Simulation summary

Task: estimate the r2SCAN meta-GGA result for AlTi$_{2}$Ge$_{3}$ in Amm2, #38.
Answer: unscreened plasma energy of free electrons 3.18 eV, least unscreened plasma energy over polarisations 2.46 eV, lowest plasmon 18.22 eV, sunlight absorbed by an opaque piece 46 %, daylight through a 10 nm film 19 % and width of hyperbolic range 0.00 eV

Q: What does r2SCAN meta-GGA give for Ta2Nb4Mo in P-1?
A: The unscreened plasma energy of free electrons is 6.78 eV, the least unscreened plasma energy over polarisations is 6.65 eV, the lowest plasmon is 10.43 eV, the plasmonic quality −ε1/ε2 at 633 nm is 0.16, the sunlight absorbed by an opaque piece is 31 % and the daylight through a 10 nm film is 21 %.

Task: estimate the r2SCAN meta-GGA result for Hf2MnZn in P4/mmm.
Answer: unscreened plasma energy of free electrons 3.80 eV, least unscreened plasma energy over polarisations 3.37 eV, lowest plasmon 15.78 eV, sunlight absorbed by an opaque piece 45 %, daylight through a 10 nm film 27 % and width of hyperbolic range 0.00 eV

Q: What does r2SCAN meta-GGA give for SnIr$_{4}$La$_{2}$As$_{3}$ in P$\bar{4}$m2, #115?
A: The unscreened plasma energy of free electrons is 3.57 eV, the least unscreened plasma energy over polarisations is 3.50 eV, the lowest plasmon is 16.03 eV, the sunlight absorbed by an opaque piece is 50 %, the daylight through a 10 nm film is 30 % and the width of hyperbolic range is 0.00 eV.

Task: estimate the r2SCAN meta-GGA result for Ga$_{2}$ZnRh$_{2}$ in P4/mbm, #127.
Answer: unscreened plasma energy of free electrons 5.44 eV, least unscreened plasma energy over polarisations 4.36 eV, lowest plasmon 17.18 eV, sunlight absorbed by an opaque piece 44 %, daylight through a 10 nm film 33 % and width of hyperbolic range 0.00 eV

Q: What does r2SCAN meta-GGA give for Zn$_{2}$LaSi$_{2}$ in P4/mmm, #123?
A: The unscreened plasma energy of free electrons is 5.14 eV, the least unscreened plasma energy over polarisations is 4.97 eV, the lowest plasmon is 14.39 eV, the plasmonic quality −ε1/ε2 at 633 nm is 0.03, the sunlight absorbed by an opaque piece is 40 % and the daylight through a 10 nm film is 19 %.

Task: estimate the r2SCAN meta-GGA result for Y3Pt2Sn4 in C2/m.
Answer: unscreened plasma energy of free electrons 2.77 eV, least unscreened plasma energy over polarisations 2.42 eV, lowest plasmon 13.58 eV, sunlight absorbed by an opaque piece 46 %, daylight through a 10 nm film 30 % and width of hyperbolic range 0.00 eV

Task: estimate the r2SCAN meta-GGA result for GaAu$_{6}$Ca$_{2}$ in P$\bar{3}$m1, #164.
Answer: unscreened plasma energy of free electrons 5.41 eV, least unscreened plasma energy over polarisations 4.55 eV, lowest plasmon 10.84 eV, plasmonic quality −ε1/ε2 at 633 nm 1.2, sunlight absorbed by an opaque piece 27 % and daylight through a 10 nm film 31 %

Task: estimate the r2SCAN meta-GGA result for PtIrW in Imm2, #44.
Answer: unscreened plasma energy of free electrons 6.36 eV, least unscreened plasma energy over polarisations 3.89 eV, sunlight absorbed by an opaque piece 37 %, daylight through a 10 nm film 12 %, width of hyperbolic range 0.00 eV and mean interband ε2 from 800 to 2500 nm 31

Task: estimate the r2SCAN meta-GGA result for ordered Zr$_{0.5}$Ti$_{0.5}$Co in Cmcm, #63.
Answer: unscreened plasma energy of free electrons 4.24 eV, least unscreened plasma energy over polarisations 4.15 eV, lowest plasmon 15.34 eV, sunlight absorbed by an opaque piece 48 %, daylight through a 10 nm film 22 % and width of hyperbolic range 0.00 eV

Task: estimate the r2SCAN meta-GGA result for Au$_{2}$SbTe in R3m, #160.
Answer: unscreened plasma energy of free electrons 6.20 eV, least unscreened plasma energy over polarisations 5.85 eV, lowest plasmon 13.28 eV, plasmonic quality −ε1/ε2 at 633 nm 0.81, sunlight absorbed by an opaque piece 24 % and daylight through a 10 nm film 15 %

Task: estimate the r2SCAN meta-GGA result for Cu$_{2}$Pt$_{5}$Rh in Pbam, #55.
Answer: unscreened plasma energy of free electrons 5.64 eV, least unscreened plasma energy over polarisations 5.46 eV, lowest plasmon 23.06 eV, plasmonic quality −ε1/ε2 at 633 nm 0.90, sunlight absorbed by an opaque piece 22 % and daylight through a 10 nm film 18 %

Task: estimate the r2SCAN meta-GGA result for InAu$_{2}$Y$_{3}$ in P4/mmm, #123.
Answer: unscreened plasma energy of free electrons 4.29 eV, least unscreened plasma energy over polarisations 4.02 eV, lowest plasmon 12.09 eV, plasmonic quality −ε1/ε2 at 633 nm 0.14, sunlight absorbed by an opaque piece 43 % and daylight through a 10 nm film 31 %

Q: What does r2SCAN meta-GGA give for FeY$_{3}$Sr in Pm$\bar{3}$m, #221?
A: The unscreened plasma energy of free electrons is 2.87 eV, the lowest plasmon is 10.53 eV, the plasmonic quality −ε1/ε2 at 633 nm is 0.16, the sunlight absorbed by an opaque piece is 45 %, the daylight through a 10 nm film is 33 % and the mean interband ε2 from 800 to 2500 nm is 25.

Task: estimate the r2SCAN meta-GGA result for AlCa$_{8}$ in I4/mmm, #139.
Answer: unscreened plasma energy of free electrons 2.95 eV, least unscreened plasma energy over polarisations 2.86 eV, lowest plasmon 9.21 eV, plasmonic quality −ε1/ε2 at 633 nm 1.5, sunlight absorbed by an opaque piece 31 % and daylight through a 10 nm film 55 %

Q: What does r2SCAN meta-GGA give for RhFeZrSc in P4mm, #99?
A: The unscreened plasma energy of free electrons is 3.43 eV, the lowest plasmon is 12.61 eV, the sunlight absorbed by an opaque piece is 44 %, the daylight through a 10 nm film is 24 % and the mean interband ε2 from 800 to 2500 nm is 38.

Q: What does r2SCAN meta-GGA give for AuAgTi$_{2}$ in Pmma, #51?
A: The unscreened plasma energy of free electrons is 3.33 eV, the least unscreened plasma energy over polarisations is 2.54 eV, the lowest plasmon is 12.17 eV, the plasmonic quality −ε1/ε2 at 633 nm is 0.22, the sunlight absorbed by an opaque piece is 42 % and the daylight through a 10 nm film is 21 %.

Task: estimate the r2SCAN meta-GGA result for NiRhPd in I4mm.
Answer: unscreened plasma energy of free electrons 6.54 eV, least unscreened plasma energy over polarisations 5.63 eV, lowest plasmon 8.21 eV, plasmonic quality −ε1/ε2 at 633 nm 0.81, sunlight absorbed by an opaque piece 24 % and daylight through a 10 nm film 17 %

Q: What does r2SCAN meta-GGA give for Fe$_{6}$Ge$_{2}$P in P$\bar{6}$2m, #189?
A: The unscreened plasma energy of free electrons is 3.66 eV, the least unscreened plasma energy over polarisations is 3.45 eV, the lowest plasmon is 21.11 eV, the plasmonic quality −ε1/ε2 at 633 nm is 0.10, the sunlight absorbed by an opaque piece is 41 % and the daylight through a 10 nm film is 21 %.

Q: What does r2SCAN meta-GGA give for Sc3RhGaAl2Si2 in Amm2?
A: The unscreened plasma energy of free electrons is 2.83 eV, the lowest plasmon is 16.10 eV, the sunlight absorbed by an opaque piece is 50 %, the daylight through a 10 nm film is 23 %, the width of hyperbolic range is 0.00 eV and the mean interband ε2 from 800 to 2500 nm is 19.

Q: What does r2SCAN meta-GGA give for GaZn$_{6}$AgBa$_{2}$ in C2/m, #12?
A: The unscreened plasma energy of free electrons is 3.42 eV, the least unscreened plasma energy over polarisations is 2.69 eV, the lowest plasmon is 9.91 eV, the plasmonic quality −ε1/ε2 at 633 nm is 0.41, the sunlight absorbed by an opaque piece is 36 % and the daylight through a 10 nm film is 28 %.

Q: What does r2SCAN meta-GGA give for Pt$_{6}$Ca$_{2}$Ge in C2/m, #12?
A: The unscreened plasma energy of free electrons is 3.59 eV, the least unscreened plasma energy over polarisations is 2.70 eV, the lowest plasmon is 12.46 eV, the plasmonic quality −ε1/ε2 at 633 nm is 0.39, the sunlight absorbed by an opaque piece is 38 % and the daylight through a 10 nm film is 25 %.

Q: What does r2SCAN meta-GGA give for Ag2Au2Zn5 in C2/m?
A: The unscreened plasma energy of free electrons is 7.12 eV, the least unscreened plasma energy over polarisations is 6.58 eV, the plasmonic quality −ε1/ε2 at 633 nm is 1.2, the sunlight absorbed by an opaque piece is 21 %, the daylight through a 10 nm film is 23 % and the width of hyperbolic range is 0.00 eV.

Task: estimate the r2SCAN meta-GGA result for Al$_{5}$Zn$_{3}$ in P4/mmm, #123.
Answer: unscreened plasma energy of free electrons 10.33 eV, least unscreened plasma energy over polarisations 8.94 eV, lowest plasmon 14.72 eV, plasmonic quality −ε1/ε2 at 633 nm 1.1, sunlight absorbed by an opaque piece 11 % and daylight through a 10 nm film 8 %

Q: What does r2SCAN meta-GGA give for Al$_{3}$PdNi$_{2}$Y$_{3}$ in P$\bar{6}$2m, #189?
A: The unscreened plasma energy of free electrons is 4.10 eV, the least unscreened plasma energy over polarisations is 3.34 eV, the lowest plasmon is 14.54 eV, the sunlight absorbed by an opaque piece is 41 %, the daylight through a 10 nm film is 25 % and the width of hyperbolic range is 0.00 eV.

Q: What does r2SCAN meta-GGA give for CuDySb$_{2}$ in P4/nmm, #129?
A: The unscreened plasma energy of free electrons is 5.04 eV, the least unscreened plasma energy over polarisations is 2.26 eV, the lowest plasmon is 15.37 eV, the sunlight absorbed by an opaque piece is 45 %, the daylight through a 10 nm film is 26 % and the width of hyperbolic range is 0.00 eV.

Task: estimate the r2SCAN meta-GGA result for Al$_{2}$Cu$_{4}$Ca$_{3}$ in C2/m, #12.
Answer: unscreened plasma energy of free electrons 4.21 eV, least unscreened plasma energy over polarisations 2.58 eV, lowest plasmon 3.33 eV, width of clear window above plasmon 0.00 eV, plasmonic quality −ε1/ε2 at 633 nm 0.74 and sunlight absorbed by an opaque piece 31 %

Q: What does r2SCAN meta-GGA give for PtBa$_{2}$Ge$_{3}$ in Fmmm, #69?
A: The unscreened plasma energy of free electrons is 2.65 eV, the least unscreened plasma energy over polarisations is 1.43 eV, the lowest plasmon is 11.28 eV, the sunlight absorbed by an opaque piece is 56 %, the daylight through a 10 nm film is 42 % and the width of hyperbolic range is 0.00 eV.

Q: What does r2SCAN meta-GGA give for BiPd$_{4}$Sb in C2/m, #12?
A: The unscreened plasma energy of free electrons is 6.20 eV, the least unscreened plasma energy over polarisations is 5.95 eV, the lowest plasmon is 15.54 eV, the plasmonic quality −ε1/ε2 at 633 nm is 0.31, the sunlight absorbed by an opaque piece is 35 % and the daylight through a 10 nm film is 29 %.

Q: What does r2SCAN meta-GGA give for In$_{7}$CuSr$_{2}$ in P$\bar{4}$m2, #115?
A: The unscreened plasma energy of free electrons is 4.35 eV, the least unscreened plasma energy over polarisations is 2.14 eV, the lowest plasmon is 11.06 eV, the plasmonic quality −ε1/ε2 at 633 nm is 0.21, the sunlight absorbed by an opaque piece is 38 % and the daylight through a 10 nm film is 19 %.

Task: estimate the r2SCAN meta-GGA result for CaMg7 in Fm-3m.
Answer: unscreened plasma energy of free electrons 7.16 eV, lowest plasmon 10.44 eV, plasmonic quality −ε1/ε2 at 633 nm 4.7, sunlight absorbed by an opaque piece 10 %, daylight through a 10 nm film 41 % and mean interband ε2 from 800 to 2500 nm 28

Q: What does r2SCAN meta-GGA give for Pd$_{3}$NiLa$_{2}$As$_{4}$ in P$\bar{4}$m2, #115?
A: The unscreened plasma energy of free electrons is 3.79 eV, the least unscreened plasma energy over polarisations is 2.63 eV, the lowest plasmon is 14.56 eV, the sunlight absorbed by an opaque piece is 46 %, the daylight through a 10 nm film is 32 % and the width of hyperbolic range is 0.00 eV.